First-principles data

Q: What does transition-state theory with Eckart tunneling on ωB97M-V//ωB97X-D3(BJ) give for the gas-phase protolysis MoHCp(CO)3 + N2H4 → MoH(NH2NH)(CO)3 + CpH (remark: this method missed its lab check on rates)?
A: The log10 P_rxn (per collision, T = 100 °C, high-pressure limit) is -26.2, the log10 P_rxn (per collision, T = 200 °C, high-pressure limit) is -21.9, the log10 P_rxn (per collision, T = 300 °C, high-pressure limit) is -19.0 and the log10 P_rxn (per collision, T = 400 °C, high-pressure limit) is -17.0.